DFT (PBEsol) gives the band of the antisymmetric Hf-Cl stretch of Cl bonded to Hf (one mode per cell) at the reacting site after the step O-H* + HfCl4 → O-HfCl3* + HCl on hydroxylated α-Al2O3(0001) slab bearing 15.3 bridging OH per square nanometer of surface (simulation cell of 1.4 nm²) (remark: not checked against measurements; the product may have lower forms; less sure, as it couples to atoms that were held; rough, from few k-points) a total in-plane IR intensity per cell (both components added) of 82 km/mol. DFT (PBEsol) predicts that the band of the C-H stretch of CH3 bonded to three Ru (one mode per cell) at the reacting site before the step Me* + H* → CH4 (earlier: CH4 dissociates at a bond to H) on clean (0001) surface of ruthenium (simulation cell of 1.0 nm²) (remark: not checked against measurements) has an integrated IR absorption intensity per cell, polarised along the surface normal of 0.3 km/mol.